First-principles data

[r2SCAN meta-GGA] rhombohedral NaAsF6 (space group R-3), gap: own, wavelength: 589, thickness: 500: calculated offset of the absorption edge above Eg = 0.49 eV, calculated Kane energy at the minimum direct band gap = 0.00 eV, polarization-dependent absorption edge shift = 0.06 eV, absorption coefficient at 589 nm = 0.00 per μm, theoretical maximum solar cell efficiency for a film 500 nm thick = 0.0 %, refractive index at 589 nm = 1.41
[an independent-particle absorption spectrum (r2SCAN+rVV10, shifted to HSE06's gap)] InAlSb2 (space group P-4m2), gap: HSE06, wavelength: 589, thickness: 500: calculated offset of the absorption edge above Eg = 0.10 eV, polarization-dependent absorption edge shift = 0.18 eV, absorption coefficient at 589 nm = 7.71 per μm, theoretical maximum solar cell efficiency for a film 500 nm thick = 29.6 %, refractive index at 589 nm = 4.37, optical birefringence at 589 nm = 0.048
[an independent-particle absorption spectrum (r2SCAN+rVV10, shifted to HSE06's gap)] rhombohedral Sn2K2O3, gap: HSE06, wavelength: 589, thickness: 500: calculated offset of the absorption edge above Eg = 0.02 eV, polarization-dependent absorption edge shift = 0.91 eV, absorption coefficient at 589 nm = 5.49 per μm, theoretical maximum solar cell efficiency for a film 500 nm thick = 28.9 %, refractive index at 589 nm = 2.37, optical birefringence at 589 nm = 0.320
[r2SCAN+rVV10] K4HfTe3Cl2 (space group Cmcm), gap: own, wavelength: 589, thickness: 500: calculated offset of the absorption edge above Eg = 0.08 eV, calculated Kane energy at the minimum direct band gap = 0.00 eV, refractive index at 589 nm = 2.62, optical birefringence at 589 nm = 0.206
[an independent-particle absorption spectrum (r2SCAN, shifted to HSE06's gap)] AlAgO2 (space group #122), gap: HSE06, wavelength: 532, thickness: 500: calculated offset of the absorption edge above Eg = 0.45 eV, polarization-dependent absorption edge shift = 0.24 eV, absorption coefficient at 532 nm = 0.00 per μm, theoretical maximum solar cell efficiency for a film 500 nm thick = 6.4 %, refractive index at 532 nm = 1.96, optical birefringence at 532 nm = 0.015
[r2SCAN meta-GGA] CdBaOTe (space group #36), gap: own, wavelength: 589, thickness: 500: calculated offset of the absorption edge above Eg = 0.11 eV, calculated Kane energy at the minimum direct band gap = 3.00 eV, polarization-dependent absorption edge shift = 0.33 eV, absorption coefficient at 589 nm = 0.75 per μm, theoretical maximum solar cell efficiency for a film 500 nm thick = 18.9 %, refractive index at 589 nm = 2.65
[an independent-particle absorption spectrum (r2SCAN, shifted to G0W0's gap)] AgNbMoO6 (space group P21), gap: G0W0, wavelength: 589, thickness: 500: calculated offset of the absorption edge above Eg = 0.11 eV, refractive index at 589 nm = 2.48, optical birefringence at 589 nm = 0.166
[DFT (PBE)] NbAg2KS4 (space group #121), gap: own, wavelength: 589, thickness: 500: calculated offset of the absorption edge above Eg = 0.02 eV, calculated Kane energy at the minimum direct band gap = 1.31 eV, polarization-dependent absorption edge shift = 0.30 eV, absorption coefficient at 589 nm = 15.27 per μm, theoretical maximum solar cell efficiency for a film 500 nm thick = 29.7 %
[an independent-particle absorption spectrum (r2SCAN, shifted to HSE06's gap)] Zn4P2Se (space group I-4m2), gap: HSE06, wavelength: 589, thickness: 500: calculated offset of the absorption edge above Eg = 0.18 eV, polarization-dependent absorption edge shift = 0.18 eV, absorption coefficient at 589 nm = 3.39 per μm, theoretical maximum solar cell efficiency for a film 500 nm thick = 27.0 %, refractive index at 589 nm = 3.47, optical birefringence at 589 nm = 0.175
[an independent-particle absorption spectrum (r2SCAN, shifted to HSE06's gap)] AgNaKPS4 (space group #82), gap: HSE06, wavelength: 1064, thickness: 500: calculated offset of the absorption edge above Eg = 0.47 eV, polarization-dependent absorption edge shift = 0.24 eV, absorption coefficient at 1064 nm = 0.00 per μm, theoretical maximum solar cell efficiency for a film 500 nm thick = 1.0 %, refractive index at 1064 nm = 2.12, optical birefringence at 1064 nm = 0.083
[an independent-particle absorption spectrum (r2SCAN+rVV10, shifted to HSE06's gap)] KBr2Cl (space group #10), gap: HSE06, wavelength: 589, thickness: 500: calculated offset of the absorption edge above Eg = 0.40 eV, absorption coefficient at 589 nm = 0.00 per μm, theoretical maximum solar cell efficiency for a film 500 nm thick = 3.2 %, optical birefringence at 589 nm = 1.700
[an independent-particle absorption spectrum (r2SCAN+rVV10, shifted to HSE06's gap)] B2O3 (space group #5), gap: HSE06, wavelength: 200, thickness: 500: calculated offset of the absorption edge above Eg = 0.23 eV, refractive index at 200 nm = 1.61, optical birefringence at 200 nm = 0.116; vs measured: B2O3 (amorphous): refractive index 1.469 (at 546.1 nm, 173 K); B2O3 (hexagonal, P3121): size of the birefringence 0.033
[an independent-particle absorption spectrum (r2SCAN, shifted to G0W0's gap)] MoTaLiO6 (space group #14), gap: G0W0, wavelength: 285, thickness: 500: calculated offset of the absorption edge above Eg = 0.10 eV, refractive index at 285 nm = 3.15, optical birefringence at 285 nm = 0.157
[an independent-particle absorption spectrum (r2SCAN+rVV10, shifted to HSE06's gap)] BeRaCl4 (space group #88), gap: HSE06, wavelength: 589, thickness: 500: calculated offset of the absorption edge above Eg = 0.14 eV, polarization-dependent absorption edge shift = 0.29 eV, absorption coefficient at 589 nm = 0.00 per μm, theoretical maximum solar cell efficiency for a film 500 nm thick = 0.0 %, refractive index at 589 nm = 1.75, optical birefringence at 589 nm = 0.007
[an independent-particle absorption spectrum (r2SCAN+rVV10, shifted to HSE06's gap)] 6H-Ta2SrBa3O9, gap: HSE06, wavelength: 589, thickness: 500: calculated offset of the absorption edge above Eg = 0.14 eV, refractive index at 589 nm = 1.96, optical birefringence at 589 nm = 0.068
[an independent-particle absorption spectrum (r2SCAN, shifted to HSE06's gap)] InSnF3 (space group P4mm), gap: HSE06, wavelength: 589, thickness: 500: calculated offset of the absorption edge above Eg = 0.45 eV, refractive index at 589 nm = 1.95, optical birefringence at 589 nm = 0.045